Calculated properties

Formula, Symmetry, Case, Functional, Remark, Result, measured
ZrCr6Ge6, P6/mmm, -1.5% uniaxial strain along [0001], r²SCAN, -, mean ε_trans 0.327 %, -
cubic BN, -, +3.6% [110]/[001] shear strain, HSE06+BSE, -, power reflection coefficient at 589 nm 14.79 %; n(589 nm) 2.250; n(193 nm) 2.590; extinction coefficient at 193 nm 0.000, "unstrained BN (zincblende, F-43m): refractive index 2.117 (nominally at 540-590 nm)"
C₁₀H₁₂N₂O₈Se₂, P1̄, -, rVV10, -, mean atomic volume 11.0 Å3/atom, -
Lu, P6₃/mmc, +0.75% [112̄0] uniaxial strain, SevenNet-l3i5 (machine-learned potential), -, lowest ω_opt(Γ) (< 0 if imaginary) 56.66 cm^-1, -
Cu2SiSe3, Cmc21, -, WC, -, electron effective mass m* 0.10 m_e, -
Ba5SrLa2In8, I4/mmm, -, HSE, -, formation energy from the elements -0.49 eV/atom, -
Al₅NiCo₂, I4mm, +2.4% [100] uniaxial strain, r2SCAN+rVV10, -, density of states N(E) averaged over approximately EF ± 0.2 eV 0.451 states/eV per atom, -
C₁₄H₂₄CoN₂O₁₅P₄, C2/c, -, r2SCAN+rVV10, -, formation energy from the elements -0.80 eV/atom, -
Ga5AlN2As4, Cm, +1.5% uniaxial strain along [001], GGA-PBEsol, -, density of states N(E) averaged over approximately EF ± 0.4 eV 0.044 states/eV per atom; ΔE vs. the undeformed cell 1.556 meV/atom; uniaxial stress (tension positive) 1.953 GPa, -
Ta₂ScLuO₈, P2, +1.5% (100) biaxial strain, r²SCAN, -, electron effective mass m* 1.83 m_e, -
SbIn₃S₆, P2₁/m, -, SevenNet-l3i5+D3(BJ) (machine-learned potential), -, formation energy from the elements -0.59 eV/atom, -
K₄Na₂PBi, P6̄m2, -, r²SCAN, -, lowest ω_opt(Γ) (< 0 if imaginary) 47.04 cm^-1, -
TiMn₂ZnO₆, R3, +1.5% (0001) biaxial strain, r²SCAN, doubtful: two programs disagree under PBEsol, electron effective mass m* 2.36 m_e, -
CaTcF6, R-3, -, GAM, -, ΔE relative to P312 -19.29 meV/atom, -
Cu₂NaKRb₂As₂, Pm, -, PET-OMat-S (machine-learned potential), -, formation energy from the elements -0.31 eV/atom, -
NiCoFe, Pnma, -, MS1, -, density of states N(E) averaged over approximately EF ± 0.4 eV 0.798 states/eV per atom; DOS spin polarization near EF -59.84 %; largest local magnetic moment (spin contribution) 2.736 Bohr magnetons, -
TaZr₄N₄, I4/m, -, r²SCAN, -, density 8.570 g cm⁻³; average nearest-neighbor distance 2.218 Å; lattice parameter a 7.090 Å; lattice parameter c 4.639 Å; mean distance d_avg of the 4 nearest atoms from the Ta site 2.209 Å, -
ZnCd₃S₃Se, P4/mmm, -, r²SCAN, -, power reflection coefficient at 589 nm 27.92 %; n(589 nm) 3.240; extinction coefficient at 589 nm 0.037; n(193 nm) 1.524; extinction coefficient at 193 nm 1.988, -
ordered Mg₀.₅Cd₀.₅, P4/mmm, -, DFT-LDA, -, polycrystalline longitudinal elastic wave velocity vl 3.663 km/s; polycrystalline transverse sound velocity 1.601 km/s; θD from elastic constants 200.8 K, -
USb2, P4/nmm, "+1.5% uniaxial strain along [110], other dimensions held", r²SCAN, -, net magnetization 0.00 μB/atom, -
B19 MoRh, Pmma, +2% biaxial strain in the (100) plane, SevenNet-0 (machine-learned potential), -, mean atomic volume 15.2 Å3/atom, -
HfLaP₂, R3̄m, -, GGA-PBEsol, -, bulk modulus B 113 GPa, -
CsCdCO3F, P-6m2, -, BLYP, -, formation energy from the elements -1.71 eV/atom, -
InGeP, P3m1, -, r²SCAN, -, formation energy from the elements -0.21 eV/atom, -
GeSi₅, P3̄m1, +2% [0001] uniaxial strain, HSE06@PBE, -, computed min. direct gap 1.818 eV, -
InGa₃AsBi₃, Amm2, -, BEEF-vdW, -, lowest ω_opt(Γ) (< 0 if imaginary) 15.57 cm^-1, -
C₁₀H₂I₂O₂S₂, P2₁/c, external pressure of 3 GPa, rVV10, -, lowest ω_opt(Γ) (< 0 if imaginary) 12.00 cm^-1, -
ordered CdS₀.₂₅Se₀.₇₅, Pmm2, -, r²SCAN, -, bulk modulus B 54 GPa, -
PtLaPO, P4/nmm, -, TM, doubtful: it includes the strain energy of another functional's geometry, formation energy from the elements -1.96 eV/atom, -
HfCoF₆, R3̄, -, OFR2, doubtful: the cell isn't fully relaxed, density of states N(E) averaged over approximately EF ± 0.2 eV 0.692 states/eV per atom; DOS spin polarization near EF -100 %; largest local magnetic moment (spin contribution) 2.712 Bohr magnetons, -
IrV₇, Im3̄m, -, DFT-LDA, -, bulk modulus B 239 GPa, -
Sn3Ge7Si2, Cm, +2% biaxial strain in the (010) plane, DFT-LDA, -, density of states N(E) averaged over approximately EF ± 0.4 eV 0.169 states/eV per atom, -